Calculated properties

Formula; Space group; Method; Volume [Å^3/atom]
monoclinic MoSbO₅; P2₁/c, #14; r2SCAN+rVV10; 11
monoclinic Sc₂Ir₂B; C2/m, #12; DFT (r2SCAN); 15
tetragonal SrSc₃As₃; P4/mmm, #123; DFT (r2SCAN); 25
tetragonal HfPd₆Ga; P4/mmm, #123; DFT (r2SCAN); 15
AuBO2; P21; DFT (r2SCAN); 13
InAlSe2; I4/mcm; r2SCAN+rVV10; 25
orthorhombic PtIr₂O₆; Pnma, #62; DFT (r2SCAN); 11
orthorhombic InVO₃; Pbcm, #57; r2SCAN+U; 18